Computed values

r²SCAN predicts that tetragonal Nb4BaO6 [P4/mmm, tetragonal] has an electron–phonon coupling constant times mean square phonon energy of 352 meV² and an Allen-Dynes logarithmic average frequency ωln (r2SCAN, any SOC correction included) of 29.5 meV. r²SCAN predicts that tetragonal Rh3Ti2Ca [P4/mmm, tetragonal] has an electron–phonon coupling constant times mean square phonon energy of 103.5 meV² and an Allen-Dynes logarithmic average frequency ωln (r2SCAN, any SOC correction included) of 15.5 meV. Eliashberg theory (on r²SCAN's linear response, with PBEsol's spin-orbit correction) predicts that tetragonal SnIn2ZnSr [I4mm, tetragonal] has an electron–phonon coupling constant times mean square phonon energy of 42.6 meV² and an Allen-Dynes logarithmic average frequency ωln (r2SCAN, any SOC correction included) of 7.4 meV. r²SCAN predicts that Nd2Zn2In3 [Cmcm] has an electron–phonon coupling constant times mean square phonon energy of 42.8 meV² and a logarithmic average phonon frequency ω_log in r2SCAN of 9.3 meV. r²SCAN predicts that tetragonal Sc4SiSe3 [I4/mmm, tetragonal] has an electron–phonon coupling constant times mean square phonon energy of 161 meV² and an Allen-Dynes logarithmic average frequency ωln (r2SCAN, any SOC correction included) of 21.2 meV. r²SCAN gives CoIn3 [P42/mnm] an electron–phonon coupling constant times mean square phonon energy of 39.1 meV² and an Allen-Dynes logarithmic average frequency ωln (r2SCAN, any SOC correction included) of 10.5 meV. r²SCAN predicts that Ba4Nb3O10 [I4/mmm] has an electron–phonon coupling constant times mean square phonon energy of 454 meV² and an Allen-Dynes logarithmic average frequency ωln (r2SCAN, any SOC correction included) of 32.9 meV.